Computed values

Formula & Space group & System & Functional & Remark & Result \\
\hline
Rb2CdCl4 & I4/mmm & (100) surface, 13.0 Å film & HSE & - & ionization energy 7.06 eV \\
rhombohedral Sc2O3 (scandium oxide) & R-3c, no. 167 & (0001)-oriented surface, 7.1 Å film & GGA-PBE & doubtful: it includes the strain energy of another functional's geometry & surface energy σ 1.29 J/m² \\